Calculated properties

With r²SCAN, we obtain for dissolved K in Al1 Mo3 [Pm-3n] (Δμ_i ≤ 0 and vacancy E_f ≥ 0 as the only bounds on the rich limits, no limits from other compounds) (remark: this method missed its lab check) an equilibrium activation energy of diffusion by Mo vacancies, from its most stable site (Mo-rich) of 5.44 eV and an equilibrium activation energy of diffusion by Mo vacancies, from its most stable site (Al-rich) of 5.10 eV.
Calculations on dissolved Ca in Mo3Si [Pm-3n] (rich limits set by the pure elements or spontaneous vacancies, ignoring other compounds) with optB86b-vdW on r²SCAN geometries (remark: the same calculation in r2SCAN missed its lab check) yield an equilibrium activation energy of diffusion by Mo vacancies, from its most stable site (Mo-rich) of 4.67 eV and an equilibrium activation energy of diffusion by Mo vacancies, from its most stable site (Si-rich) of 4.26 eV.
Calculations on dissolved Y in molybdenum phosphide [P-6m2] (Δμ_i ≤ 0 and vacancy E_f ≥ 0 as the only bounds on the rich limits, no limits from other compounds) with RPBE on r²SCAN geometries (remark: the same calculation in r2SCAN missed its lab check; this route is in doubt) yield an equilibrium activation energy of diffusion by Mo vacancies, from its most stable site (Mo-rich) of 5.65 eV and an equilibrium activation energy of diffusion by Mo vacancies, from its most stable site (P-rich) of 4.40 eV.
With PBEsol on r²SCAN geometries, we obtain for dissolved Sn in dimolybdenum carbide [Pbcn] (Δμ_i ≤ 0 and vacancy E_f ≥ 0 as the only bounds on the rich limits, no limits from other compounds) (remark: the same calculation in r2SCAN missed its lab check; this route is in doubt) an equilibrium activation energy of diffusion by Mo vacancies, from its most stable site (Mo-rich) of 5.43 eV and an equilibrium activation energy of diffusion by Mo vacancies, from its most stable site (C-rich) of 5.13 eV.